Calculated properties

compound	symmetry	system	method	H–Sb bond length at the defect (64-site supercell, single k-point) [Å]
zinc-blende gallium antimonide	F-43m, cubic	Vac$_{Ga}$–H$_{i}$ center, charge state -2, C_3v symmetry	RPBE at r²SCAN's lattice	1.735